According to LDA, HfZrCoSi2 (C2/m) has an average DOS within approximately ±0.4 eV of the Fermi level of 0.623 states/eV per atom.
At the optPBE-vdW level, tetragonal IrPt₈ (#139) shows an average DOS within approximately ±0.2 eV of the Fermi level of 1.816 states/eV per atom.
At the PET-OMat-S (machine-learned potential) level, the (100) surface of MnPdNiGa (I-4m2) (3.8 Å film) shows a surface energy per unit area of 1.45 J/m².
At the OFR2 level, Sc2Ge2O7 (Fd-3m) shows a calculated band gap of 3.85 eV.
At the HSE level, a substitutional Ru impurity at the Co site (Ru_Co) in B2 CoAl (#221) (substitution level 1/16) shows an average DOS within approximately ±0.4 eV of the Fermi level of 0.142 states/eV per atom.
According to BEEF-vdW, a neutral Sr vacancy (V_Sr) in rhombohedral Na₂SrSnI₆ (#146) (40-atom cell, μi = μi(pure element)) (remark: doubtful: it includes the strain energy of another functional's geometry) has a defect formation enthalpy ΔHf of 6.03 eV.
According to GGA-PBEsol, a substitutional Cl impurity at the O site (Cl_O) (next to 4 Sr) in tetragonal Sr₂Ru₂O₇ (#141) (substitution level 1/28) (remark: doubtful) has a substitution energy of 1.57 eV.
At the HSE level, a substitutional Ti impurity at the Zr site (Ti_Zr) in cubic MgZrPtAg (#216) (substitution level 1/8) (remark: doubtful: it includes the strain energy of another functional's geometry) shows a substitution energy of 0.49 eV.
At the PBEsol+DMFT level, monoclinic TaV₄S₈ (#12) shows a calculated band gap of 0.00 eV.
According to optB88-vdW, tetragonal Ba₂Au₄ZnGe₃ (#115) has an average DOS within approximately ±0.4 eV of the Fermi level of 0.425 states/eV per atom.
At the GGA-PBEsol level, the (112̄0) face of trigonal Hf₃ZrBi₂As₂ (#156) (3.9 Å thin film) shows a surface energy per unit area of 1.08 J/m².
According to r²SCAN, the (101̄1) face of rhombohedral Ta₂W₃Mo₂ (#166) (11.4 Å thin film) has a surface energy per unit area of 3.53 J/m².
According to GGA-PBEsol, the (100) face of monoclinic Ta₂Mo (#12) (12.0 Å thin film) has a calculated band gap of 0.00 eV.
At the LDA level, In substituting for Ga (site 1 of 3) in Ga7Te10 (R32) (1 in 14) (remark: doubtful: it includes the strain energy of another functional's geometry) shows a substitution energy of 0.09 eV.
According to optB88-vdW, monoclinic Sc₃CoRh₂Pt₆ (#12) (remark: doubtful: it includes the strain energy of another functional's geometry) has a mixing enthalpy with respect to P4/mmm ScRhPt₂ and P4/mmm ScCoPt₂ of 3.873 meV/atom.
According to r²SCAN, orthorhombic NbW₄Mo (#35) has a calculated band gap of 0.00 eV.
At the r2SCAN+D3(BJ) level, an isolated sheet of rhombohedral Sc₃CF₃ (#148) (2L) shows a calculated band gap of 0.00 eV.
According to LDA, a substitutional Ni impurity at the Al site (Ni_Al) (site 1 of 6) in monoclinic TaNb₃Al₁₂ (#10) (substitution level 1/24) has an average DOS within approximately ±0.4 eV of the Fermi level of 0.384 states/eV per atom, a spin polarization near the Fermi level of -3.48 %, a total spin moment per cell of 0.355 μ_B and a largest single-site spin moment (m_max) of 0.176 μ_B.
At the SevenNet-0 (machine-learned potential) level, a neutral In vacancy (V_In) (site 1 of 8) in rhombohedral In₈P₇Sb (#160) (48-atom cell, μi = μi(pure element)) shows a defect formation enthalpy ΔHf of 2.81 eV.
According to HSE, a neutral Ni antisite on the Pt site (Ni_Pt) (next to 2 Fe, 6 Ni and 4 Pt) in orthorhombic FePt₃Ni₂ (#65) (36-atom cell, μi = μi(pure element)) (remark: doubtful: it includes the strain energy of another functional's geometry) has a defect formation enthalpy ΔHf of -0.75 eV.
According to HSE, the (001) surface of ScCr2Te4 (C2/m) (12.2 Å film) has a net spin moment of 1.00 μB per atom.
According to rev-vdW-DF2, tetragonal Pt₃Al (#127) has an average DOS within approximately ±0.4 eV of the Fermi level of 0.539 states/eV per atom.
According to HSE, the (010) face of orthorhombic CdHg₂S₂Se (#36) (7.3 Å thin film) has a surface energy per unit area of 0.19 J/m².
At the GGA-PBEsol level, a substitutional Al impurity at the Mg site (Al_Mg) in tetragonal Mg₂Pt (#140) (substitution level 1/16) shows an average DOS within approximately ±0.4 eV of the Fermi level of 0.327 states/eV per atom.
At the r²SCAN level, a neutral Sb vacancy (V_Sb) in rhombohedral Rb₃K₂AgSb₂ (#166) (supercell size: 32 atoms) shows an average outward relaxation of the first-neighbor shell around the defect of -2.658 Å and a displacement d_max of the most displaced host atom of 2.658 Å.
At the HSE level, a substitutional Ge impurity at the As site (Ge_As) (site 4 of 4) in monoclinic In₂GaPAs₂ (#6) (substitution level 1/8) shows a calculated highest occupied to lowest unoccupied eigenvalue gap of 0.000 eV.
At the GGA-PBEsol level, the (112̄0) face of rhombohedral SrCoNi₂ (#166) (4.0 Å thin film) shows a WF of 3.89 eV.
At the PBEsol+D3(BJ) level, a substitutional Ge impurity at the P site (Ge_P) in orthorhombic KPO₂F₂ (#62) (substitution level 1/4) shows a calculated maximum bandgap in the neighbourhood of the Fermi energy of 4.073 eV and a calculated highest occupied to lowest unoccupied eigenvalue gap of 0.348 eV.
At the GGA-PBEsol level, cubic Mg₂RuH₆ (#225) shows a unit-cell edge length a of 6.578 Å.
At the BEEF-vdW level, a substitutional Ga impurity at the Ge site (Ga_Ge) in cubic IrCoGe₂ (#225) (substitution level 1/16) (remark: doubtful: the average over energy may be far from the value at the Fermi level itself, and can even change the other way) shows an average DOS within approximately ±0.4 eV of the Fermi level of 0.554 states/eV per atom and a spin polarization near the Fermi level of -18.22 %.
According to HSE, Ni8Zn3Hg3Ge2 (Amm2) (remark: doubtful: it includes the strain energy of another functional's geometry) has a ΔEf of -0.03 eV per atom.
According to r2SCAN+rVV10, tetragonal Ti₃TaCoAl₅ (#99) (remark: doubtful: it includes the strain energy of another functional's geometry) has a ΔEf of -0.43 eV per atom.